First-principles data

Formula & Symmetry & Theory & Result \\
\hline
monoclinic Pt$_{2}$Te$_{3}$S & #12 & r2SCAN+rVV10 & real relative permittivity (n² − k²) at 633 nm 10; imaginary relative permittivity (2nk) at 633 nm 20 \\
monoclinic NaCuP$_{2}$O$_{7}$ & #9 & r2SCAN with spin–orbit coupling & spin splitting of the valence band 3 meV; spin-orbit-induced spin splitting in the conduction band 1 meV \\
Mg2Rh4GaGe & P4/mmm & r²SCAN & absorptive part of the interband relative permittivity at 3 eV 12; absorptive part of the interband relative permittivity at 5 eV 5.4 \\
RaGeO3 & P212121 & r²SCAN & Ra-site V$_{zz}$ 20.8 ×10²¹ V/m²; quadrupole asymmetry parameter for radium 0.92; Ge-site V$_{zz}$ -11.6 ×10²¹ V/m²; quadrupole asymmetry parameter for germanium 0.81; magnitude of the Ge quadrupole coupling constant 54.8 MHz; max. NQR freq. (Ge) 8.62 MHz \\